transition-state theory with Eckart tunneling on ωB97M-V//ωB97X-D3(BJ) predicts that the bimolecular gas-phase abstraction step SiH3 + ScCl3 → SiH3Cl + ScCl2 (remark: not checked against measurements; in ωB97M-V at 300 °C it's limited by the products' separation, so only an upper bound; overstated, as the saddle lies below the reactants) has a log10 k at 100 °C (high-pressure limit, k in cm³ molecule⁻¹ s⁻¹) of -13.4, a log10 k at 200 °C (high-pressure limit, k in cm³ molecule⁻¹ s⁻¹) of -12.6, a log10 k at 300 °C (high-pressure limit, k in cm³ molecule⁻¹ s⁻¹) of -12.2 and a log10 k at 400 °C (high-pressure limit, k in cm³ molecule⁻¹ s⁻¹) of -12.0.

r²SCAN+rVV10 gives the (0001) surface of ruthenium with a quarter monolayer of oxygen in a (2×2) array of hcp hollows, following uptake of 15.9 fluorine atoms per square nanometer (simulation cell with a 1.01 nm² cross-section parallel to the surface) (remark: a rebuilt layer, which a real surface needn't reach; this method missed its lab check on level shifts) a φ of 7.58 eV and a ΔΦ relative to the unmodified surface of 2.29 eV.

HSE06+D3(BJ) gives an O vacancy near the interface of amorphous HfO2 on monolayer WSe2 (3.5 Å into the amorphous HfO2 from interface 2, at a site bonded to 4 Hf) (remark: one site in one model; one charge is only metastable; a lower structure may be missing; this method missed its lab check) an Et − EV (+2/0, ML WSe2) of 2.02 eV, a transition level below conduction band of monolayer WSe2 (+2/0) of -0.28 eV, a (+2/0) charge transition level above the a-HfO2 VBM of 4.32 eV and a separation between the amorphous HfO2 conduction-band edge and the +2/0 trap level, EC − Et of 1.23 eV.

RPBE//r²SCAN+rVV10 gives the reaction CH3* + H* → CH4(g) (recombinative desorption) at two neighbouring top atoms (Ge-CH3 and Ge-H) on H-covered Si(111) surface, apart from the reacting sites (cell cross-section 1.15 nm² parallel to the surface) (remark: r2SCAN+rVV10 missed its lab check on barriers; a state with two lone dangling bonds may have a lower, spin-polarized form) a barrier height of 2.41 eV and an Eb,rev referenced to the adsorbed products of 1.48 eV.

rev-vdW-DF2 gives Cl in place of one Si atom 1.4 Å below the Si-terminated MnP-type RhSi(011) surface (axes b < a < c) (remark: metastable, as the impurity lies over 1 eV lower away from the site) a h_Cl above the clean-surface top atomic plane of -1.17 angstrom, a deviation of the chlorine atom from the regular lattice position of 0.26 angstrom, a closest chlorine–rhodium contact distance of 2.37 angstrom, a closest chlorine–silicon contact distance of 2.73 angstrom, a QTAIM charge of Cl of -0.45 e and a maximum host-atom displacement Δr_max of 0.29 angstrom.

CCSD(T)//ωB97X-D3(BJ) gives dissociative ionization of gaseous B(OH) by electron impact yielding B⁺ + OH + 2 e⁻ (remark: not checked against measurements) a minimum energy thermochemically required for the reaction at 0 K of 14.91 eV.

ωB97M-V//r²SCAN+rVV10 predicts that the reaction O-Hf(NEt2)3* + H2O + H2O → O-Hf(NEt2)2(OH)* + HNEt2 + H2O (co-reactant's ligand exchange; following O-H* + Hf(NEt2)4 → O-Hf(NEt2)3* + HNEt2; the grafted Hf is bonded to one O and one OH of the surface) on α-cristobalite SiO2(101) with 4.9 single silanols per nm² (1.63 nm² cell) (remark: not checked against measurements) has a coadsorption energy of the two molecules prior to reaction (negative when bound) of -1.03 eV and an E(separated products, best site found) − E(separated reactants) of -0.51 eV.

rev-vdW-DF2 gives Ru(cyclo[CCHCHCHCH])Cp adsorbed on Al-terminated RuAl(100) (remark: this method missed its lab check) an energy of formation from Ru(s), CH4(g) and H2(g) of 10.08 eV.

DFT (r2SCAN) predicts that a P-on-Ga substitution in cubic GaAs (charge state +1, 1 unpaired electron) has an on-site IFC of P (softest axis) of 7.6 eV/Å², a middle eigenvalue of the on-site force-constant matrix of P of 7.6 eV/Å² and a P self-force constant along the stiffest principal axis of 8.8 eV/Å².

ωB97M-V//ωB97X-D3(BJ) gives gaseous Ga(NH2)2 (name: diamidogallium) a cation relaxation energy (E_relaxed − E_neutral geometry) of -1.34 eV and a ΔE for anion relaxation from the neutral equilibrium structure of -0.42 eV.

r²SCAN-D4/SMD//B3LYP-D4 with no outer waters gives the aqueous conversion of [Co(C2H4O7P2)(H2O)4]²⁻ (octahedral, quartet, ligand bound by 2 phosphoryl O, protonated at alcohol O) to [Co(C2H4O7P2)(H2O)3]²⁻ (trigonal bipyramidal, quartet, ligand bound by 2 phosphoryl O, protonated at alcohol O) (balanced by liquid water; ligand, in any protonation state: 1-hydroxyethane-1,1-diphosphonate) (remark: not checked against measurements) a standard Gibbs energy change at 25 °C of 12.4 kJ mol⁻¹.

rev-vdW-DF2 gives the reaction Al(N(CH3)2)(iPr-amd)* → Al(iPr-amd)* + N(CH3)2* on Al/Co-terminated CoAl(110) (iPr-amd: N,N'-diisopropylacetamidinate) (remark: this method missed its lab check) a barrier height from the adsorbed reactant to the transition state of 0.67 eV.

scalar-relativistic r²SCAN predicts that a free pair of neutral gallium and palladium atoms (lowest state identified, spin-unrestricted SCF) has a net number of unpaired spins at a separation of 0.3 Å of 1, a net number of unpaired spins at a separation of 0.35 Å of 1, a net number of unpaired spins at a separation of 0.4 Å of 1, a net number of unpaired spins at a separation of 0.45 Å of 1, a net number of unpaired spins at a separation of 0.5 Å of 3 and a net number of unpaired spins at a separation of 0.6 Å of 1.

r²SCAN-D4//ωB97X-D3(BJ) predicts that the gas-phase dissociative ionization e⁻ + BH(NMe2) → B(NMe2) + H⁺ + 2 e⁻ (remark: not checked against measurements) has a minimum energy thermochemically required for the reaction at 0 K of 16.88 eV.

r²SCAN+rVV10//rev-vdW-DF2 predicts that CH3C(CH2)O on the (111) surface of copper (remark: the same calculation in rev-vdW-DF2 missed its lab check) has a formation energy (gas-phase references: CH4, H2O, H2) of 2.91 eV.

rev-vdW-DF2 gives CH3OH/Al3Ti(110) (Al-terminated) (remark: this method missed its lab check) an E_ads (negative if bound) of -0.69 eV and a formation energy (gas-phase references: CH4, H2O, H2) of 0.48 eV.

RPBE//r²SCAN+rVV10 predicts that the etch step (*Si)Ge(OH)3 + HCl(g) → *SiH + GeCl(OH)3(g) (HCl breaking the last Ge-Si back bond) on H-terminated Si(111) (one H per surface Si atom) (computational cell spanning 1.15 nm² in the surface plane) (remark: r2SCAN+rVV10 missed its lab check on barriers) has a reaction barrier measured from the adsorbed initial state of 1.89 eV, a transition state energy ETS referenced to the free reactants of 1.75 eV and a reverse activation barrier with respect to the adsorbed final state of 2.06 eV.

harmonic transition-state theory on optB88-vdW//rev-vdW-DF2 gives cyclo[CCHCHCHCH]* → cyclo[CCCHCHCH]* + H* on Si-terminated PtSi(011) (b < a < c) (remark: the same calculation in rev-vdW-DF2 missed its lab check on barriers) a log10 of the forward rate coefficient in s⁻¹ at 200 °C of -0.2, a log10 of the forward rate coefficient in s⁻¹ at 300 °C of 2.1, a log10 of the forward rate coefficient in s⁻¹ at 400 °C of 3.8 and a log10 of the backward rate constant in site⁻¹ s⁻¹ at 300 °C and unit coverages of 1.8.

ωB97M-V/SMD//B3LYP-D4 with no outer waters predicts that the aqueous conversion of [WOCl(OH)2(H2O)2] (distorted octahedral, doublet) to [WOCl(OH)2(H2O)] (square pyramidal, doublet) (water in the balanced reaction taken as liquid) (remark: not checked against measurements) has a standard Gibbs energy change at 25 °C of 8.3 kJ mol⁻¹.

transition-state theory on RPBE//r²SCAN+rVV10 gives the etch step CF4(g) → CF3 (on 1 O) + F (on 2 Zn) (CF4 breaking its C-F bond) on clean (10-10) face of ZnO in the wurtzite structure (computational cell spanning 1.34 nm² in the surface plane) (remark: not checked against measurements) a common logarithm of the rate in s⁻¹ per empty site for crossing the barrier from the gas at 1 Torr and 25 °C of -40.1, a common logarithm of the rate in s⁻¹ per empty site for crossing the barrier from the gas at 1 Torr and 250 °C of -21.9 and a common logarithm of the rate in s⁻¹ per empty site for crossing the barrier from the gas at 1 Torr and 600 °C of -12.0.

HSE06 on r²SCAN+rVV10 geometries predicts that Ti-doped polar orthorhombic HfO2 (Pca2₁) with Ti on 6.25% of cation sites ((111) film, biaxial strain ε = 0%, one Hf30Ti2O64 quasirandom cell, lowest-lying unconstrained +P to −P path found, 32 f.u.) has a calculated energy band gap (at the transition state) of 4.5 eV.

HSE06 ΔSCF on r²SCAN+rVV10 geometries gives a C atom (in C6H16NSi; bonded to 3 H and C; one of 4 alike) of reacted SiH3(NiPr2) (split into C6H16NSi (on Ga and O) and H (on Zn)) on bare amorphous InGaZnO4 (coverage 0.86 per nm²) (remark: not checked against measurements; one small patch, and a learned potential made the glass; other products may be lower) a C 1s binding energy shift relative to C bonded to 3 H and C in gas-phase SiH3(NiPr2) of 0.47 eV.

DD-RSH-CAM gives a Ru-on-Zr substitution in ferroelectric orthorhombic ZrO2 (remark: not converged with the cell's size; less sure for a partly filled d or f shell; the carriers may be the host's own; a charge may not be stable) a transition level (4+/3+) above Ev of 0.31 eV and a transition level (4+/3+) below Ec of 6.16 eV.

a collision-limit estimate on ωB97M(2)//PBE0-D3(BJ) predicts that the gas-phase reaction AsMe2Cl → AsMe2 + Cl (remark: not checked against measurements) has a log₁₀ of the upper-bound high-pressure-limit rate coefficient in s⁻¹ at 200 °C of -20.7, a log₁₀ of the upper-bound high-pressure-limit rate coefficient in s⁻¹ at 300 °C of -14.2 and a log₁₀ of the upper-bound high-pressure-limit rate coefficient in s⁻¹ at 400 °C of -9.6.